LC-ωPBE-D3(BJ)/SMD//B3LYP-D4 run on aqueous cleavage of the Si-H bond of SiH-H on an edge of a ten-atom cage cut from silicon and capped with H, as on a (100) face (a cluster model of silicon) by HF, associative attack at 1 molar etchant, with 3 more water molecules included explicitly (remark: this method missed its lab check; in ωB97M-V/SMD it lies below a neighboring minimum, so is no barrier from that side) finished: Gibbs energy change at 25 °C on going from the separated reactants to transition state 1 (Si-F formation accompanied by 2 H transfers) = 79.1 kJ mol⁻¹
r2SCAN+rVV10 on rescaled r2SCAN geometries run on CuAl2 (space group I4/mcm), interstitial fluorine (F_i) diffusion (remark: not checked against measurements) finished: diffusion barrier along [001] without ZPE correction = 0.28 eV, ZPE-corrected migration barrier in the [001] direction (ZPE from r2SCAN) = 0.24 eV
HISS run on interstitial N2 in amorphous InGaZnO_x (In:Ga:Zn = 5:1:6), located by a void, where at net charge 0 it sits as N2 in molecular form, one N free of metal bonds and the other forming a 2.32 Å Zn–N bond, electron chemical potential at the CBM, referred to gaseous N2 (remark: a learned potential made the glass; not checked against measurements; without dispersion; one site in one model) finished: formation energy in charge state 0 = 1.44 eV
TASK on r2SCAN geometries run on Sb-doped Si (Fd-3m, 2.3×10²⁰ cm⁻³, 0.463 at.% substitutional Sb), non-SOC calculation, ordered array of neutral impurities, host at its undoped r2SCAN lattice constants (remark: not checked against measurements) finished: free-electron density normalized to the dopant density (n/N_dop) = 1
LAK run on CsCl-type LaZn (space group Pm-3m), r2SCAN structure (remark: the lattice has imaginary phonons at 295 K in one or more functionals) finished: ρ₀λ product (constant mean free path approximation) = 12.5 ×10⁻¹⁶ Ω m²
r2SCAN with a full core hole run on amorphous In-Ga-Zn-O (In:Ga:Zn = 4:1:1), O atom (neighbours Zn at 1.99 Å (which has 4 O), Ga at 2.10 Å (6 O), In at 2.16 Å (6 O), In at 2.23 Å (5 O)), defect-free, melt-quenched sample 4, broadened by 1 eV, energy scale aligned to the experimental peak of ZnO (remark: such values missed their lab check; a learned potential made the glass) finished: O K-edge absorption threshold (taken at a cross-section of 0.25 Mb) = 531.76 eV, centre of gravity of the oxygen K-edge X-ray absorption spectrum over 528–548 eV = 538.20 eV, O K-edge XAS peak position (1st of 2 peaks) = 534.3 eV, absorption peak position E_peak at the O K edge (peak 2 of 2) = 539.6 eV
PBEsol at r2SCAN's lattice run on α-quartz SiO2, phosphorus at the silicon position, charge +1, C2 symmetry, atom: the defect's P, with 4 O as neighbours finished: highest local vibrational mode (LVM) frequency with only this atom allowed to move = 760 cm⁻¹
harmonic transition-state theory on RPBE//rev-vdW-DF2 run on decomposition CH3C(O)CHC(CH2)O* → CH2C(O)CHC(CH2)O* + H* over Si-terminated PtSi(011), indexed with b < a < c (remark: the barrier may be too low, as DFT didn't follow the whole path) finished: log10(kf/s⁻¹) at 200 °C = 4.7, log10(kf/s⁻¹) at 300 °C = 6.0, log10(kf/s⁻¹) at 400 °C = 6.9, common logarithm of the rate constant of the back reaction in s⁻¹ per site, at 300 °C and unit coverages = 4.9
r2SCAN+rVV10 with HSE06 band edges run on As2Se3 (space group C2/m), silicon at the selenium position, 4i site, CN = 3 (As), mean d = 2.64 Å (remark: this method missed its lab check) finished: transition level (0/−2) above Ev = 0.40 eV, transition level (0/−2) below Ec = 0.66 eV
LAK on r2SCAN geometries run on amorphous In-Ga-Zn-O (In:Ga:Zn = 1:1:2), O atom (bonded to 2 In and 2 Zn at 2.04 to 2.17 Å), quenched, defect-free, sample ID 1 (remark: such values missed their lab check; a learned potential made the glass) finished: ¹⁷O quadrupole coupling constant (C_Q) = -3.77 MHz
ωB97M-V/SMD//B3LYP-D4 run on first transition state in the aqueous cleavage of the In-P bond of In(OH)2(H2O)-PH2 (a cluster model of InP) by acetic acid, 3 further explicit waters, etchant at 1 mol/L, a path on which the metal first binds the new group; at this point: 2 In-O bonds form finished: In-P WBO (bond to leaving group) = 0.89, intrinsic atomic orbital partial charge on the central indium atom = 1.36 e, IAO-derived partial atomic charge on the P being displaced = -0.28 e
TASK on r2SCAN geometries run on InGaZnO4 (R3m) with Se on 6.25% of the O sites (3.1×10²¹ cm⁻³), crystal with Ga and Zn in separate layers, periodic array of neutral dopants, site beside 1 Ga and 3 Zn, at the undoped r2SCAN lattice, site symmetry 3m, no spin-orbit coupling (remark: not checked against measurements; another form is close in energy, and other methods may prefer it; the valence band edge is ill-defined) finished: calculated mean energy of the lowest impurity band in the gap (above the valence band edge) = 0.15 eV, calculated bottom of the lowest impurity band in the gap (above the valence band edge) = -0.01 eV, calculated top of the lowest impurity band in the gap (above the valence band edge) = 0.65 eV, filling of the lowest impurity band in the gap = 100 %, share on Se of the lowest impurity band in the gap = 30 %, share on Se's neighbors of the lowest impurity band in the gap = 19 %
r2SCAN on r2SCAN+rVV10 geometries run on rhenium-doped 2H-MoTe2 (P63/mmc) at a doping level of 5.4×10²⁰ atoms/cm³ (4.17% Mo-site substitution), bulk layered crystal, periodic array of neutral dopants, at the undoped r2SCAN+rVV10 lattice, site symmetry mm2, no spin-orbit coupling (remark: not checked against measurements; another form is close in energy, and other methods may prefer it; one dopant per cell can't show mixed charge states) finished: number of free carriers each dopant contributes to the host bands = 0.00
ωB97M-V//r2SCAN+rVV10 run on amorphous Al2O3 with 7.2 OH per nm², reaction O-H* + benzaldehyde → O-(benzaldehyde·H)*, 1.11 nm² cell (remark: not checked against measurements; one patch of a glass that a learned potential made; other bonds change too; the path is probably at a poor site; the slab has a lower form) finished: energy of the adsorbed products relative to the separated reactants, with surface annealing = -1.03 eV
DFT (PBEsol) run on Σ9 (114)[1-10] symmetric tilt grain boundary in CsCl-type RhAl (remark: not checked against measurements) finished: γGB = 1.360 J/m2
rev-vdW-DF2 run on Mo(PF3)3(ads) → Mo(PF3)2(ads) + PF3(ads) on Mo(110) (remark: the saddle is mainly another motion than the bond's breaking) finished: dTS(Mo-F), breaking bond = 3.57 Å, absolute value of the transition-state imaginary frequency, frozen slab = 20 cm⁻¹, net adsorbate charge at the transition state from Bader analysis = -0.75 e, zero-point energy contribution to the forward activation barrier = 0.00 eV